First-principles data

* amorphous Ta₂O₅ surface with an OH density of 4.7 nm⁻² and chemisorbed O-Ru(EtCp)* formed when Ru(EtCp)(NC4H4) reacts at O-H* and releases pyrrole, reaction Ru(EtCp)* + H2 → RuH* + EtCpH, slab cell with a surface area of 1.27 nm²: HSE06-D3(BJ)//r2SCAN+rVV10 (remark: not checked against measurements; a lower path may exist; one patch of a glass that a learned potential made; the slab has a lower form) ΔE‡ (from the adsorbed state) 1.43 eV, TS energy relative to separated reactants 1.06 eV
* pristine (100) surface of TiN, reaction [C3H7O]* + Ru(tmm)(CO)3 → [C3H7O]Ru(tmm)(CO)2* + CO (Ru(tmm)(CO)3 = tricarbonyl(trimethylenemethane)ruthenium) at a full inhibitor layer of isopropanol (bound by iPrOH → C3H7O* + ½ H2; 5.0 per nm²), in-plane cell area 1.78 nm², pressure of the gas 10 Pa: transition-state theory on optB88-vdW//r2SCAN+rVV10 (remark: not checked against measurements; from a constrained structure, not a true saddle; the final products' energy is unknown; with estimated vibrations) log10 of the net turnover frequency in s⁻¹ at 150 °C, neglecting competing reactions -68.4, log10 of the net turnover frequency in s⁻¹ at 250 °C, neglecting competing reactions -55.8, log10 of the net turnover frequency in s⁻¹ at 350 °C, neglecting competing reactions -47.2
* clean (110) facet of W, H2O adsorbed on a full inhibitor layer of N,N-dimethylaniline (bound by PhNMe2 → C8H10N* + ½ H2; 2.0 per nm²), slab cell with a surface area of 1.48 nm²: transition-state theory on rev-vdW-DF2//r2SCAN+rVV10 (remark: r2SCAN+rVV10 missed its lab check on layers' densities and losses) Arrhenius activation energy of molecular desorption at 250 °C 0.13 eV, log10(k_des/s⁻¹) for molecular desorption at 150 °C 12.2, log10(k_des/s⁻¹) for molecular desorption at 250 °C 12.5, log10(k_des/s⁻¹) for molecular desorption at 350 °C 12.7, log10(k_des/s⁻¹) for molecular desorption at 450 °C 12.8
* amorphous SiO2 with 4.1 OH per nm², H2 adsorbed on a full inhibitor layer of (dimethylamino)dimethyl(octyl)silane (bound by SiMe2(nOct)(NMe2) + H* → SiC10H23* + C2H7N; 2.8 per nm²), 1.45 nm² cell, gas at 10 Pa: transition-state theory on ωB97M-V//r2SCAN+rVV10 (remark: r2SCAN+rVV10 missed its lab check on layers' densities and losses; one patch of a glass that a learned potential made; the reference surface relaxed to a lower form; the slab has a lower form) log10 θ_eq of the intact molecule at 250 °C, neglecting reactions -8.2
* amorphous WO₃ with 4.1 OH/nm² (native-oxide model for W) after O-H* + MoO₂Br₂ → O-MoO₂Br* + HBr, reaction MoO2Br* + H2 → (MoO2Br·H2)* (with its H-H bond parted), slab cell with a surface area of 1.46 nm²: r2SCAN+rVV10 (remark: one patch of a glass that a learned potential made) H-O distance at the transition state (a bond that the reaction forms, shorter of two) 1.25 Å, H-O distance at the transition state (a bond that the reaction forms, longer of two) 1.32 Å, H-H separation in the transition state, bond broken in the reaction 1.05 angstrom, lower bound for the imaginary normal-mode frequency of the first-order saddle point 1681 1/cm
* H/Si₀.₅Ge₀.₅(100)-(2×1) (two H per dimer, one on each atom), reaction Ge-H* + SiCl4 → Ge-SiCl3* + HCl, in-plane cell area 1.22 nm², pressure of the gas 10 Pa: transition-state theory on r2SCAN+rVV10 (remark: this method missed its lab check on sticking probabilities; one random arrangement of the alloy; other bonds change too; with estimated vibrations) log₁₀ of the Arrhenius prefactor for the surface reaction starting from the adsorbed state, in s⁻¹, at 250 °C 12.2, lg(k/s⁻¹) for the reaction starting from the adsorbed state, 250 °C -5.4
* amorphous HfO₂ surface bearing 6.7 OH groups per nm², reaction C6H6O3P* + H* → C6H6 + HO3P* at a full inhibitor layer of phenylphosphonic acid (bound by PhPO3H2 + OH* → PC6H5O3* + H* + H2O; 3.3 per nm²), slab cell with a surface area of 1.19 nm²: transition-state theory on optB88-vdW//r2SCAN+rVV10 (remark: r2SCAN+rVV10 missed its lab check on layers' densities and losses; one patch of a glass that a learned potential made; other bonds change too) log10(k_rev/s⁻¹) at 250 °C 7.5, k_B T² d ln k_des/dT for the gaseous product at 250 °C 0.59 eV, log10[k_des(product) (s⁻¹)] at 250 °C 9.9
* native-oxide model for ruthenium consisting of a disordered RuO₂ layer on Ru(0001) with 3.8 OH per square nanometre, bis(ethylcyclopentadienyl)ruthenium adsorbed, in-plane cell area 1.57 nm², pressure of the gas 10 Pa: transition-state theory on optB88-vdW//r2SCAN+rVV10 (remark: not checked against measurements; its electronic state is in doubt; one patch of a glass that a learned potential made) log10 θ_eq of the intact molecule at 250 °C, neglecting reactions -1.7
* bare Ru(10-10), reaction HfCl4 → HfCl3* + Cl* at a full inhibitor layer of (dimethylamino)trimethylsilane (bound by SiMe3(NMe2) → SiC5H14N* + ½ H2; 2.2 per nm²), 0.92 nm² cell, gas at 10 Pa: transition-state theory on optB88-vdW//r2SCAN+rVV10 (remark: not checked against measurements; from a constrained structure, not a true saddle; its electronic state is in doubt; r2SCAN+rVV10's magnetism here may be an artefact; the rate leaves out the wait in a deeper state, so may be far too fast; the top may be a constrained point on the way into the layer; with estimated vibrations) lg(k/s⁻¹) for the reaction starting from the adsorbed state, 250 °C 8.8
* amorphous Al₂O₃ surface bearing 7.2 OH groups per nm², reaction MoCl5 → MoCl4* + Cl* at a full inhibitor layer of benzoic acid (bound by PhCOOH + OH* → C7H5O2* + H2O; 4.5 per nm²), slab cell with a surface area of 1.11 nm²: optB88-vdW//r2SCAN+rVV10 (remark: not checked against measurements; from a constrained structure, not a true saddle; one patch of a glass that a learned potential made; the slab has a lower form) TS energy relative to separated reactants 4.23 eV, ΔE‡ (from the adsorbed state) 4.92 eV, shift of the transition-state energy by the inhibitor, inhibited less uninhibited surface, each at its best site 5.81 eV
* clean (0001) facet of Co, reaction CoCp(CO)2 → Co(CO)2* + C5H5* (CoCp(CO)2 = dicarbonyl(cyclopentadienyl)cobalt) at a full inhibitor layer of acetylacetone (enol) (bound by Hacac → C5H7O2* + ½ H2; 2.7 per nm²), less one molecule per cell,, in-plane cell area 1.47 nm², pressure of the gas 10 Pa: transition-state theory on optB88-vdW//r2SCAN+rVV10 (remark: not checked against measurements; from a constrained structure, not a true saddle; other bonds change too; the product can fall back, so it assumes a further step that takes 1 s; with estimated vibrations) log10 of the net turnover frequency in s⁻¹ at 150 °C, neglecting competing reactions -9.9, log10 of the net turnover frequency in s⁻¹ at 250 °C, neglecting competing reactions -8.0, log10 of the net turnover frequency in s⁻¹ at 350 °C, neglecting competing reactions -6.6
* hydroxylated wurtzite ZnO(0001), with 5.6 bridging OH per nm², reaction RuCp2 → Ru(C5H5)* + C5H5* (RuCp2 = bis(cyclopentadienyl)ruthenium), 1.08 nm² cell, gas at 10 Pa: transition-state theory on rev-vdW-DF2//r2SCAN+rVV10 (remark: this method missed its lab check on sticking probabilities; crowded by its periodic images; from a constrained structure, not a true saddle; the polar slab has an unscreened field; the product can fall back, so it assumes a further step that takes 1 s; with estimated vibrations) log10 of the net turnover frequency in s⁻¹ at 150 °C, neglecting competing reactions -23.5, log10 of the net turnover frequency in s⁻¹ at 250 °C, neglecting competing reactions -21.6, log10 of the net turnover frequency in s⁻¹ at 350 °C, neglecting competing reactions -20.3, log10 of the net turnover frequency in s⁻¹ at 450 °C, neglecting competing reactions -19.4
* bare β-Mo2N(001), reaction Hf(NMe2)4 → C8H23HfN4* + H* (by C-H scission, on the surface's metal atoms; Hf(NMe2)4 = tetrakis(dimethylamido)hafnium), slab cell with a surface area of 1.44 nm²: RPBE//r2SCAN+rVV10 (remark: not checked against measurements; its electronic state is in doubt; r2SCAN+rVV10's magnetism here may be an artefact; the slab has a lower form) ΔE_rxn (separated reactants → adsorbed products) -0.06 eV
* amorphous MoO3 with 4.1 OH per nm² (a model of molybdenum's native oxide), carrying the product of Mo(cht)(CO)3 → Mo(cht)(CO)2* + CO, H2 adsorbed, 1.46 nm² cell: r2SCAN+rVV10 (remark: one patch of a glass that a learned potential made; the precursor's own reaction is doubtful; the reference surface relaxed to a lower form) Δμ per cell on adsorption (positive for positive end outward) 0.01 e Å, shift in the adsorption energy due to zero-point vibrations 0.05 eV, harmonic entropy change of adsorption, ΔS_ads(250 °C, 1 bar) -73 J/(mol K)
* clean (111) facet of Cu, reaction Hf(MeCp)2Me2 → Hf(MeCp)2Me* + Me* (Hf(MeCp)2Me2 = dimethylbis(methylcyclopentadienyl)hafnium) at a full inhibitor layer of aniline (bound by aniline → C6H6N* + ½ H2; 5.4 per nm²), slab cell with a surface area of 1.48 nm²: optB88-vdW//r2SCAN+rVV10 (remark: not checked against measurements; a higher saddle may lie on the way; a surface atom is drawn up, over an unknown barrier; from a constrained structure, not a true saddle) TS energy relative to separated reactants 2.07 eV, ΔE‡ (from the adsorbed state) 2.75 eV, shift of the transition-state energy by the inhibitor, inhibited less uninhibited surface, each at its best site 2.16 eV
* bare TiSi₂ (C54) (001), reaction Ru(EtCp)(dmpd) → C14H19Ru* + H* (by C-H scission; Ru(EtCp)(dmpd) = (2,4-dimethylpentadienyl)(ethylcyclopentadienyl)ruthenium), in-plane cell area 1.57 nm², pressure of the gas 10 Pa: transition-state theory on rev-vdW-DF2//r2SCAN+rVV10 (remark: this method missed its lab check on sticking probabilities; a higher saddle may lie on the way; its electronic state is in doubt; the adsorbed molecule has a nearly broken bond; the slab has a lower form; with estimated vibrations) E_a(from adsorbed state, 250 °C) in the Arrhenius rate law 0.68 eV, lg(k/s⁻¹) for the reaction starting from the adsorbed state, 250 °C 6.8
* amorphous Si3N4 with 4.3 NH2 and 4.3 NH per nm², bis(ethylcyclopentadienyl)ruthenium adsorbed on a full inhibitor layer of octylphosphonic acid (bound by OctPO3H2 + NH2* → PC8H18O3* + NH3; 4.3 per nm²), less one molecule per cell,, 1.16 nm² cell, gas at 10 Pa: transition-state theory on optB88-vdW//r2SCAN+rVV10 (remark: not checked against measurements; one patch of a glass that a learned potential made; the reference layer relaxed to a lower form; the slab has a lower form; with estimated vibrations) log10 θ_eq of the intact molecule at 250 °C, neglecting reactions -7.0
* H-passivated Ge(100)-2×1 surface (one H per dimer atom) relative to amorphous SiO₂ with 4.1 OH groups per nm², initial uptake of HfCl4 with no inhibitor, partial pressure of the precursor: 10 Pa: transition-state theory on rev-vdW-DF2//r2SCAN+rVV10 (no better than guessing on published processes) (remark: this method missed its lab check on sticking probabilities; first steps on ideal surfaces, not a film's selectivity; one patch of a glass that a learned potential made; the limits are for a further step that takes 1 s or no time; the slab has a lower form; this approach missed its lab check on selectivity) log10 relative uptake rate (H-terminated Ge vs. SiO₂, 150 °C, lower limit) -15.2, log10 relative uptake rate (H-terminated Ge vs. SiO₂, 250 °C, lower limit) -12.5, log10 relative uptake rate (H-terminated Ge vs. SiO₂, 350 °C, lower limit) -10.4, high end of the range of log10(rate of uptake on Ge with H termination / rate on SiO₂) at 150 °C -12.5, high end of the range of log10(rate of uptake on Ge with H termination / rate on SiO₂) at 250 °C -10.5, high end of the range of log10(rate of uptake on Ge with H termination / rate on SiO₂) at 350 °C -8.8
* clean (111) facet of Pt, reaction MoO2(acac)2 → MoO2(acac)* + acac* (MoO2(acac)2 = bis(acetylacetonato)dioxomolybdenum), slab cell with a surface area of 1.67 nm²: rev-vdW-DF2//r2SCAN+rVV10 (remark: not checked against measurements; a structure isn't fully relaxed; its electronic state is in doubt) ΔE_rxn (separated reactants → adsorbed products) -1.50 eV
* wurtzite CoO(0001) with 5.7 bridging OH per nm² (a model of cobalt's native oxide), reaction O-H* + Ru(cymene)(chd) → O-Ru(chd)(cymene·H)* (Ru(cymene)(chd) = (1,3-cyclohexadiene)(p-cymene)ruthenium), 1.40 nm² cell, gas at 10 Pa: transition-state theory on HSE06-D3(BJ)//r2SCAN+rVV10 (remark: r2SCAN+rVV10 missed its lab check on sticking probabilities; a lower path may exist; with estimated vibrations) lg(k/s⁻¹) for the reaction starting from the adsorbed state, 250 °C -8.5
* NH₂/H-terminated Si(100)-(2×1) (one of each per dimer, all NH₂ on the same side of the dimer row), reaction [C4H9S]* + MoO2Cl2 → Cl* + [C4H9S]MoO2Cl at a full inhibitor layer of butanethiol (bound by BuSH + NH2* → C4H9S* + NH3; 3.4 per nm²), less one molecule per cell,, slab cell with a surface area of 1.18 nm²: optB88-vdW//r2SCAN+rVV10 (remark: not checked against measurements) TS energy relative to separated reactants -0.07 eV, ΔE‡ (from the adsorbed state) 1.19 eV, ΔE_rxn (separated reactants → adsorbed products) -0.90 eV, reaction energy to the fully separated products, referenced to the separated reactants 0.29 eV